DFT results

r²SCAN+rVV10 run on otherwise clean GaAs(111)A-2×2, reaction AsH2C(CH3)3(g) + Cl* → AsHC(CH3)3* + HCl(g) (exchange with a surface group; the molecule's H atom bonds to the surface group's Cl atom, and the rest of the molecule stays on the surface) at a surface Ga atom, a neighbouring As bears H, 1.66 nm² cell finished: H-Cl distance at the transition state (a bond that the reaction forms) = 1.33 Å, As-H distance at the transition state (a bond that the reaction breaks) = 2.37 Å, Ga-Cl distance at the transition state (a bond that the reaction breaks) = 3.51 Å, lower bound on the transition state's imaginary frequency = 21 cm-1